DFT results

r2SCAN gives Sc2MgSe4 (space group #122) an average electron effective mass of 0.92 m_e.
r2SCAN+rVV10 gives RuNa3Cl7 (space group #8) an average electron effective mass of 6.00 m_e.
r2SCAN+rVV10 predicts that C3H10N9NaO5 (space group Pc) has an average electron effective mass of 19.00 m_e.
r2SCAN+rVV10 gives RbCuRuCl6 (space group C2) an average electron effective mass of 18.00 m_e.
r2SCAN predicts that Y2CSe (space group #194) has an average electron effective mass of 0.29 m_e.
r2SCAN gives NaVO2F2 (space group P21) an average electron effective mass of 3.20 m_e.
r2SCAN predicts that PuBi2PmO8 (space group #12) has an average electron effective mass of 27.00 m_e.
r2SCAN predicts that Bi4Pt4Hf3 (space group #121) has an average electron effective mass of 0.24 m_e.
r2SCAN gives K2Zn3Se4O12 (space group #15) an average electron effective mass of 6.60 m_e.
r2SCAN predicts that Li4CuO3 (space group Cc) has an average electron effective mass of 49.00 m_e.
r2SCAN predicts that ordered Cs1.5K0.5CrO4 (space group #164) has an average electron effective mass of 5.80 m_e.
r2SCAN predicts that TbO2H2Cl (space group #11) has an average electron effective mass of 1.00 m_e.